DFT results

At the transition-state theory on rev-vdW-DF2//r²SCAN+rVV10 level, the reaction O-H* + HfCpCl3 → O-HfCl3* + CpH (HfCpCl3 = trichloro(cyclopentadienyl)hafnium) at a full inhibitor layer of (dimethylamino)trimethylsilane (bound by SiMe3(NMe2) + H* → SiC3H9* + C2H7N; 2.8 per nm²) on a-SiO2 slab with 4.1 surface OH per nm² (1.45 nm² surface unit cell, gas-phase pressure of 10 Pa) (remark: not checked against measurements; a higher saddle may lie on the way; one patch of a glass that a learned potential made; the slab has a lower form; with estimated vibrations) shows a base-10 logarithm of the per-site net rate in s⁻¹ at 150 °C, assuming no competing reactions of -31.6, a base-10 logarithm of the per-site net rate in s⁻¹ at 250 °C, assuming no competing reactions of -26.1 and a base-10 logarithm of the per-site net rate in s⁻¹ at 350 °C, assuming no competing reactions of -22.3. At the transition-state theory on ωB97M-V//r²SCAN+rVV10 level, the reaction Ru(cymene)(chd) → Ru(cymene)* + chd (Ru(cymene)(chd) = (1,3-cyclohexadiene)(p-cymene)ruthenium) on β-Si3N4(0001) slab carrying 6.0 OH and 6.0 NH surface groups per nm² (1.50 nm² surface unit cell, gas-phase pressure of 10 Pa) (remark: r2SCAN+rVV10 missed its lab check on sticking probabilities; a lower path may exist; from a constrained structure, not a true saddle; the slab has a lower form; with estimated vibrations) shows a base-10 logarithm of the per-site net rate in s⁻¹ at 150 °C, assuming no competing reactions of -31.0, a base-10 logarithm of the per-site net rate in s⁻¹ at 250 °C, assuming no competing reactions of -25.4, a base-10 logarithm of the per-site net rate in s⁻¹ at 350 °C, assuming no competing reactions of -21.6 and a base-10 logarithm of the per-site net rate in s⁻¹ at 450 °C, assuming no competing reactions of -18.8.